Task: estimate the RPBE harmonic vibrations result for Pd(111) at 200 °C with a lattice strain of −2%.
Answer: metal–adsorbate stretching frequency of CO adsorbed atop 441 cm^-1

Q: What does VASP (PBEsol with hybrid band edges) give for GaAs grown at 1000 °C (anion share 0) with Be at a doping level of 10^18.85 cm⁻³?
A: The log10 p (cm^-3) is 18.85, the log10 of the compensating charge density in cm⁻³ is 15.29, the log₁₀ of the solute saturation concentration in cm⁻³ is 19.70 and the supersaturation Δμ is -0.435 eV.

Q: What does r2SCAN meta-GGA give for GdCo2Ge2 (I4/mmm)?
A: The calculated band gap is 0.00 eV.

Task: estimate the r2SCAN (on a learned potential's structures, which DFT didn't relax again where its forces were small, with any size correction from that potential's own relaxations) result for Sr₂Ta₂O₇ (strontium pyrotantalate) (Cmcm, #63).
Answer: Cu interstitial migration barrier 0.33 eV